DFT results

- K2Au3Sb2 in P3m1: r2SCAN+rVV10 V/N 33 Å³ per atom